First-principles data

fcc Ag symmetric tilt Σ5 (210)/[001] GB with S solute, on an Ag site at a distance of 2.5 Å from the grain boundary plane, 1 solute atom per 0.75 nm² of boundary
functional: r²SCAN
remark: this method missed its lab check
solute segregation energy, referenced to a substitutional site in bulk Ag (negative values favour segregation): -0.42 eV